Calculated properties

r2SCAN+rVV10 run on amorphous SiO2 slab terminated by 4.1 F per nm², (1-ethyl-1,4-cyclohexadiene)(ethylbenzene)ruthenium adsorbed, 1.45 nm² of surface per supercell (remark: not checked against measurements; crowded by its periodic images; one patch of a glass that a learned potential made; the slab has a lower form) finished: molecular adsorption energy (negative if bound) = -0.83 eV